- vanadium platinum sulfide VPt3S8 (C2/m, No. 12): PBEsol+DMFT maximum long-time d-shell magnetic moment in the paramagnetic phase 1.333 μ_B, highest instantaneous on-site magnetic moment of the d electrons 2.057 μ_B, quasiparticle mass enhancement 2.157
- sodium lead manganese hydride NaPbMnH6 (F-43m, No. 216): PBEsol+DMFT maximum long-time d-shell magnetic moment in the paramagnetic phase 2.144 μ_B, highest instantaneous on-site magnetic moment of the d electrons 2.517 μ_B
- ScBi3Ru2O9 (C2/m), at 20 GPa: PBEsol+DMFT maximum long-time d-shell magnetic moment in the paramagnetic phase 0.559 μ_B, highest instantaneous on-site magnetic moment of the d electrons 1.409 μ_B, quasiparticle mass enhancement 1.845
- Ta-Ir-Co compound Ta2Ir3Co3 (Pm, No. 6): PBEsol+DMFT maximum long-time d-shell magnetic moment in the paramagnetic phase 0.299 μ_B, highest instantaneous on-site magnetic moment of the d electrons 1.491 μ_B, quasiparticle mass enhancement 1.365
- lead hafnium ruthenium oxide Pb4Hf3RuO12 (P4/mmm, No. 123): PBEsol+DMFT maximum long-time d-shell magnetic moment in the paramagnetic phase 1.385 μ_B, highest instantaneous on-site magnetic moment of the d electrons 1.905 μ_B, quasiparticle mass enhancement 3.155
- Co-Pd-Ni compound Co4PdNi (Amm2, No. 38): PBEsol+DMFT maximum long-time d-shell magnetic moment in the paramagnetic phase 1.096 μ_B, highest instantaneous on-site magnetic moment of the d electrons 1.725 μ_B, quasiparticle mass enhancement 2.556
- Sr3Fe2O4Cl2 (I4/mmm): PBEsol+DMFT maximum long-time d-shell magnetic moment in the paramagnetic phase 3.812 μ_B, highest instantaneous on-site magnetic moment of the d electrons 3.851 μ_B
- rock-salt NbC (Fm-3m, No. 225): PBEsol+DMFT maximum long-time d-shell magnetic moment in the paramagnetic phase 0.047 μ_B, highest instantaneous on-site magnetic moment of the d electrons 1.654 μ_B, quasiparticle mass enhancement 1.056
- Hf-Os-Co compound Hf5Os4Co (P4/mmm, No. 123), ε_biax = +1.5% in the (001) plane: PBEsol+DMFT maximum long-time d-shell magnetic moment in the paramagnetic phase 0.419 μ_B, highest instantaneous on-site magnetic moment of the d electrons 1.492 μ_B, quasiparticle mass enhancement 1.284
- Mn4Co3Al (Immm): PBEsol+DMFT maximum long-time d-shell magnetic moment in the paramagnetic phase 1.346 μ_B, highest instantaneous on-site magnetic moment of the d electrons 2.362 μ_B, quasiparticle mass enhancement 3.090
- Fe-Ir-Cu compound FeIr6Cu (P4/mmm, No. 123), cell parameters taken from FePt6Cu: PBEsol+DMFT maximum long-time d-shell magnetic moment in the paramagnetic phase 1.277 μ_B, highest instantaneous on-site magnetic moment of the d electrons 2.203 μ_B, quasiparticle mass enhancement 1.336
- Ta-Fe-Co compound TaFeCo4 (F-43m, No. 216): PBEsol+DMFT maximum long-time d-shell magnetic moment in the paramagnetic phase 2.319 μ_B, highest instantaneous on-site magnetic moment of the d electrons 2.617 μ_B
- Fe-Ni compound FeNi (R-3m, No. 166): PBEsol+DMFT maximum long-time d-shell magnetic moment in the paramagnetic phase 1.774 μ_B, highest instantaneous on-site magnetic moment of the d electrons 2.362 μ_B, quasiparticle mass enhancement 3.391
- sodium palladium bromide Na2PdBr6 (R-3, No. 148): PBEsol+DMFT maximum long-time d-shell magnetic moment in the paramagnetic phase 0.000 μ_B, highest instantaneous on-site magnetic moment of the d electrons 1.003 μ_B
- TaMnAl2 (P4/mmm), on the lattice of VMnAl2: PBEsol+DMFT maximum long-time d-shell magnetic moment in the paramagnetic phase 1.985 μ_B, highest instantaneous on-site magnetic moment of the d electrons 2.557 μ_B
- Fe2GaC (P-6m2), -2% biaxial strain in the (10-10) plane: PBEsol+DMFT maximum long-time d-shell magnetic moment in the paramagnetic phase 0.677 μ_B, highest instantaneous on-site magnetic moment of the d electrons 1.815 μ_B, quasiparticle mass enhancement 1.955
- thallium lithium chromium hydride Tl2LiCrH6 (P-3m1, No. 164): PBEsol+DMFT maximum long-time d-shell magnetic moment in the paramagnetic phase 3.112 μ_B, highest instantaneous on-site magnetic moment of the d electrons 3.323 μ_B
- Co-Au-Sn compound Co2AuSn4 (R-3m, No. 166), at p = 2.5 GPa: PBEsol+DMFT maximum long-time d-shell magnetic moment in the paramagnetic phase 0.133 μ_B, highest instantaneous on-site magnetic moment of the d electrons 1.335 μ_B, quasiparticle mass enhancement 1.256
- titanium nickel sulfide Ti3NiS6 (R-3, No. 148), +3% [1-100] uniaxial strain: PBEsol+DMFT maximum long-time d-shell magnetic moment in the paramagnetic phase 0.315 μ_B, highest instantaneous on-site magnetic moment of the d electrons 1.498 μ_B, quasiparticle mass enhancement 1.470
- Ni-Co-Al compound Ni3Co4Al (P4/mmm, No. 123): PBEsol+DMFT maximum long-time d-shell magnetic moment in the paramagnetic phase 0.901 μ_B, highest instantaneous on-site magnetic moment of the d electrons 1.623 μ_B, quasiparticle mass enhancement 2.362
- Mn-Fe-Pt-Co compound Mn2FePtCo2 (P4mm, No. 99): PBEsol+DMFT maximum long-time d-shell magnetic moment in the paramagnetic phase 3.528 μ_B, highest instantaneous on-site magnetic moment of the d electrons 3.694 μ_B
- NbRe2S4Se2 (P3m1): PBEsol+DMFT maximum long-time d-shell magnetic moment in the paramagnetic phase 0.222 μ_B, highest instantaneous on-site magnetic moment of the d electrons 1.712 μ_B, quasiparticle mass enhancement 1.052
- cobalt nickel arsenide Co2Ni9As (P4/mmm, No. 123): PBEsol+DMFT maximum long-time d-shell magnetic moment in the paramagnetic phase 1.387 μ_B, highest instantaneous on-site magnetic moment of the d electrons 1.785 μ_B, quasiparticle mass enhancement 2.822
- iron silicide FeSi (P21/c, No. 14): PBEsol+DMFT maximum long-time d-shell magnetic moment in the paramagnetic phase 0.437 μ_B, highest instantaneous on-site magnetic moment of the d electrons 1.683 μ_B, quasiparticle mass enhancement 1.567
- hafnium vanadium nitride HfV2N2 (Immm, No. 71), cell parameters taken from HfTi2N2: PBEsol+DMFT maximum long-time d-shell magnetic moment in the paramagnetic phase 0.371 μ_B, highest instantaneous on-site magnetic moment of the d electrons 1.846 μ_B, quasiparticle mass enhancement 1.407
- Co-Al compound Co6Al (R-3, No. 148), at p = 1.5 GPa: PBEsol+DMFT maximum long-time d-shell magnetic moment in the paramagnetic phase 1.038 μ_B, highest instantaneous on-site magnetic moment of the d electrons 1.660 μ_B, quasiparticle mass enhancement 3.311
- TiS (P-6m2): PBEsol+DMFT maximum long-time d-shell magnetic moment in the paramagnetic phase 0.000 μ_B, highest instantaneous on-site magnetic moment of the d electrons 1.579 μ_B, quasiparticle mass enhancement 1.177
- Fe-Pt-Ni compound Fe4Pt4Ni (I4/mmm, No. 139), at p = 16 GPa: PBEsol+DMFT maximum long-time d-shell magnetic moment in the paramagnetic phase 2.070 μ_B, highest instantaneous on-site magnetic moment of the d electrons 2.531 μ_B
- W-Ir-Co compound WIrCo2 (Cmcm, No. 63), ε_biax = +0.8% in the (010) plane: PBEsol+DMFT maximum long-time d-shell magnetic moment in the paramagnetic phase 0.263 μ_B, highest instantaneous on-site magnetic moment of the d electrons 1.471 μ_B, quasiparticle mass enhancement 1.442
- gadolinium manganese silicide GdMnSi (P4/nmm, No. 129), ε_biax = +1% in the (100) plane: PBEsol+DMFT maximum long-time d-shell magnetic moment in the paramagnetic phase 1.953 μ_B, highest instantaneous on-site magnetic moment of the d electrons 2.629 μ_B
- MgIrRhAl (F-43m): PBEsol+DMFT maximum long-time d-shell magnetic moment in the paramagnetic phase 0.042 μ_B, highest instantaneous on-site magnetic moment of the d electrons 1.077 μ_B, quasiparticle mass enhancement 1.038
- tantalum niobium tungsten carbide Ta3NbW2C3 (P3m1, No. 156), P3m1 ordered phase, 0% dissimilar pairs: PBEsol+DMFT maximum long-time d-shell magnetic moment in the paramagnetic phase 0.067 μ_B, highest instantaneous on-site magnetic moment of the d electrons 1.680 μ_B, quasiparticle mass enhancement 1.013